DFT results

- orthorhombic Cl3In2Na [Immm]: WC+SOC calculated E_gap 1.66 eV
- monoclinic AuNb8Ni3 [C2/m]: MACE-MPA-0 (machine-learned potential) G_VRH 47.55 GPa, modulus of elasticity (Hill average) 131.8 GPa, Poisson's ratio (Voigt–Reuss–Hill average) 0.385, aggregate compressional wave velocity V_P 5.183 km s⁻¹, transverse sound velocity v_t of the polycrystalline aggregate 2.238 km s⁻¹, elastic-constant Debye temperature T_D 297.1 K